* TiSi₃₉C₄₀ (space group Cm, monoclinic), (110) surface plane: r2SCAN (remark: may be polar) E_surf 3.32 J m⁻²
* CePd₆O₈ (cerium palladium oxide) (space group Pm3̄, cubic): r2SCAN calculated density 7.93 g/cm³, energy relative to competing phases 37 meV per atom, cohesive energy of the solid 4.60 eV/atom